{"formula": "silicon (100) surface, 2×1 dimer reconstruction, with one hydrogen atom on each dimer atom", "case": "GeCl4 adsorbed, in-plane cell area 1.18 nm²", "xc": "r2SCAN+rVV10", "shortest adsorbate–surface Ge–H distance (Ge of the adsorbate, H of the surface) [Å]": 3.10}